crystal, symmetry, case, functional, mean lattice constant a (of the host's cell) [Å], mean lattice constant c (of the host's cell) [Å]
AlN, P6_3mc, "ordered alloy with B substituting for 1 of 2 Al atoms, wurtzite, charge-neutral AlBN2 supercell, space group P3m1, B occupying entire (0001) planes", PBEsol, 2.852, 4.666